DFT results

With r2SCAN on r2SCAN+rVV10 geometries, we obtain for a C atom (in C8H18MoN2; bonded to 3 H and C; one of 6 alike) of the adsorbed product of the step O-H* + O-Mo(NtBu)2(NMe2)* → (O)2Mo(NtBu)2* + HNMe2 (earlier: Mo(NtBu)2(NMe2)2 binds at O-H and loses NMe2 as HNMe2) on amorphous SiO2 with 4.1 OH per nm² (coverage 0.69 per nm²) (remark: one small patch, and a learned potential made the glass; the surface is metastable, as it has a lower form; the product may have lower forms) a C Bader charge (ground state) of 0.05 e, a C Bader charge (core-hole state, incl. hole charge) of -1.11 e, an increase in the adsorbate's Bader electron population with the core hole (an overestimate of the charge transfer) of 0.10 and an initial-state ΔBE(C 1s) range across like atoms (max − min) of 0.60 eV.